First-principles data

At the HSE06 level, Ta12MoO33 (tantalum molybdenum oxide) in C2, monoclinic shows a calculated E_gap of 3.7 eV.